crystal & system & theory & remark & result \\
\hline
Ge(100)-(2×1):Br with one Br on each dimer atom & etch step F(g) → F (on its neighbour Ge), with none of the surface's bonds parted (the first reaction of F• near the Ge-Ge back bond of (*Ge)2GeBr2; once the site has reacted with 1 Br2), 1.28 nm^2 surface supercell & RPBE//r²SCAN+rVV10 & r2SCAN+rVV10 missed its lab check on barriers; a barrierless path may exist; another bond may react more easily; includes the strain of a crowded layer; one ligand starts as a bridge to another atom; semilocal DFT tends to lower or remove radicals' barriers; the etchant has already bound at the start; the saddle may be that of another motion & activation barrier (from the start of the path) 0.19 eV; transition-state energy (relative to the separated reactants) -2.50 eV \\
bare GaP(110) & etch step PF3(g) → F (on 1 Ga) + PF2 (on 1 P) (PF3 breaking its P-F bond), 1.25 nm² cell & HSE06-D3(BJ)//r²SCAN+rVV10 & not checked against measurements & activation barrier (from the adsorbed state) 0.65 eV; transition-state energy (relative to the separated reactants) 0.05 eV; reverse barrier 0.39 eV; overall barrier (largest rise from any state to a later one) 0.65 eV \\
amorphous LaAlO3 & reaction Al-O + H2 → Al-H + H-O of one molecule with one Al-O bond, at one 1.81 Å bond picked as typical, with the attacked Al bonded to 5 O, and the leaving O to 2 Al and 1 La at angles of 114° and 125° to the bond & r²SCAN+rVV10 & barely checked against measurements; a learned potential made the glass; other bonds change too; probably about 0.2 eV too low, to judge by coupled cluster on molecules; the search is unsure in glasses with a metal; includes the molecule's move from another atom, where it may react more easily; the attacked bond doesn't fully break & activation barrier (from the molecule's lowest state beside the bond) 1.55 eV \\
(0001) face of beta-Si$_3$N$_4$ bearing 6.0 chlorine atoms and 6.0 NH groups per square nanometer & etch step (*N)SiCl3 + HCl(g) → *NH + SiCl4(g) (HCl breaking the last Si-N back bond; once the site has reacted with 2 HCl), supercell cross-section 1.50 nm² & rev-vdW-DF2//r²SCAN+rVV10 & r2SCAN+rVV10 missed its lab check on barriers; includes the strain of a crowded layer & activation barrier (from the adsorbed state) 1.20 eV; transition-state energy (relative to the separated reactants) 1.04 eV; reverse barrier (from the adsorbed products) 2.44 eV; overall barrier (largest rise from any state to a later one, desorption included) 1.20 eV \\